First-principles data

| compound | symmetry | system | functional | remark | surface formation energy [J/m^2] |
|---|---|---|---|---|---|
| (112̄0)-oriented K₃Cl₂I surface | P3̄m1 | 11.4 Å thick | DFT (PBEsol) | - | 0.22 |
| (010)-oriented Al₃BP₃As surface | Pmm2 | 9.3 Å thick | HSE06 hybrid DFT | - | 0.89 |
| (100)-oriented In₂AsSb surface | P4/nmm | 8.5 Å thick | r2SCAN meta-GGA | - | 0.38 |
| (101̄0)-oriented HfTiGe surface | P6̄2m | 6.1 Å thick | r2SCAN meta-GGA | - | 2.41 |
| (001)-oriented Ag₂Te₂Se surface | C2/m | 17.1 Å thick | DFT (PBEsol) | - | 0.53 |
| (101̄0)-oriented NbW₂ surface | P3̄m1 | 7.8 Å thick | rev-vdW-DF2 | - | 3.65 |
| (100)-oriented HfTa₂Ge₂ surface | P4/mbm | 10.4 Å thick | vdW-DF3-opt2 | doubtful: it includes the strain energy of another functional's geometry | 2.48 |
| (100)-oriented Nb₂In₅ surface | P4/mbm | 5.0 Å thick | rev-vdW-DF2 | doubtful: it includes the strain energy of another functional's geometry | 1.23 |
| CoPt3 | R-3m | (11-20) surface, 5.4 Å film | SevenNet-0 (machine-learned potential) | - | 1.96 |
| (101̄0)-oriented Rb₃HCl₂ surface | P3̄m1 | 11.7 Å thick | mBEEF | doubtful: it includes the strain energy of another functional's geometry | 0.34 |
| VPd2 | Immm | (100) surface, 9.4 Å film | HSE06 hybrid DFT | doubtful: it includes the strain energy of another functional's geometry | 1.96 |
| RaAs2O6 | P-31m | (10-11) surface, 3.5 Å film | BEEF-vdW | doubtful: it includes the strain energy of another functional's geometry | 0.35 |